First-principles data

crystal, system, method, remark, Mo Bader charge (ground state) [e], "Bader charge on Mo in the core-hole state, including the charge of the hole [e]"
bare Mo(110), "surface Mo atom (bonded to H and 10 Mo, and to S of the adsorbate; 0.1 Å above the adsorbate-free surface's top heavy atom) beside the adsorbed product of the step EtSH → SEt* + H* (EtSH dissociates at a bond to H), coverage 0.89 per nm²", r2SCAN on r2SCAN+rVV10 geometries, the product may have lower forms, 0.34, -0.12